crystal & space group & case & theory & result \\
\hline
intermetallic TiPtPb & F-43m, no. 216 & - & DD-RSH-CAM & computed Eg^dir 1.825 eV \\
ordered Ta0.5Nb0.5C & Cm, no. 8 & - & DFT-PBEsol & formation energy -0.66 eV per atom \\
Na4CuCl5 & R3m & - & DFT-HSE06 & computed electronic band gap 3.12 eV \\
Ni3AuC & Pm-3m & on the lattice of Ni3AuO & WC & average DOS within approximately ±0.2 eV of the Fermi level 1.054 states/eV per atom; largest atomic spin magnetic moment 0.000 Bohr magnetons \\